First-principles data

Calculations on an O atom (neighbours Ga at 1.82 Å (which has 3 O), Zn at 1.86 Å (3 O), In at 2.24 Å (5 O); 2.65 Å from the defect) at an O vacancy holding one H (charge +1; as H on metal; the missing O was bonded to 2 Ga and 2 Zn; nearest metals Ga at 1.8 Å, Ga at 1.9 Å, Zn at 2.6 Å, Zn at 3.3 Å and Zn at 3.6 Å) in low-density non-crystalline InGaZnO4 (mass density 5.24 g/cm³) with r²SCAN (remark: such values missed their lab check; a learned potential made the glass) yield a ¹⁷O QCC (C_Q) of 5.69 MHz and a quadrupolar asymmetry of 0.66.
Calculations on an O atom (bonded to 3 In; 3.59 Å from the defect) at an O vacancy holding two H (charge +2; as one H on metal and a hydroxyl; the missing O was bonded to 4 In; nearest metals In at 2.0 Å, In at 2.1 Å, In at 2.7 Å, In at 2.8 Å and In at 3.8 Å) in amorphous In2O3 with HSE06 on r2SCAN geometries (remark: such values missed their lab check; a learned potential made the glass) yield a ¹⁷O QCC (C_Q) of 5.82 MHz.
With HSE06 on r2SCAN geometries, we obtain for an O atom (bonded to 2 Ga and 2 Zn; 3.05 Å from the defect) at an O vacancy holding one H (charge +1; as H on metal; the missing O was bonded to 1 In and 2 Zn; nearest metals Zn at 1.8 Å, In at 2.0 Å, Zn at 2.8 Å, Zn at 2.9 Å and Zn at 3.0 Å) in amorphous In-Ga-Zn-O (In:Ga:Zn = 1:1:2) (remark: such values missed their lab check; a learned potential made the glass) a ¹⁷O QCC (C_Q) of 3.04 MHz.
Calculations on an O atom (bonded to 1 In, 1 Ga and 1 Zn at 1.83 to 2.07 Å) in amorphous In-Ga-Zn-O (In:Ga:Zn = 2:2:1) (defect-free, melt-quenched sample 7) with r²SCAN (remark: such values missed their lab check; a learned potential made the glass) yield a ¹⁷O QCC (C_Q) of 4.32 MHz and a quadrupolar asymmetry of 0.32.
Calculations on an O atom (bonded to 2 In, 1 Ga and 1 Zn at 1.98 to 2.21 Å) in amorphous In-Ga-Zn-O (In:Ga:Zn = 4:2:3) (defect-free, melt-quenched sample 4) with r²SCAN (remark: such values missed their lab check; a learned potential made the glass) yield a ¹⁷O QCC (C_Q) of 1.84 MHz and a quadrupolar asymmetry of 0.25.